crystal, space group, case, theory, refractive index at 589 nm with excitons
CdHfO3 (cadmium hafnate), No. 148, same cell size and shape as ZnHfO3, HSE06+BSE, 2.168